{"formula": "HfTi2Si3", "sg": "#65", "xc": "DFT-PBEsol", "average volume per atom [A^3/atom]": 15}